Simulation summary

When vanadium (V, which isn't a vacancy) on Al's site in wurtzite AlN [P63mc] (charge +1, spin 1/2, about Cs symmetry, nucleus: V with 4 N at 1.87 to 1.91 Å, part of the defect and with the most spin) is calculated with HSE (remark: not checked against measurements; sensitive to the k-mesh), the eQV_zz/h (⁵¹V) is -8.52 MHz and the η is 0.25.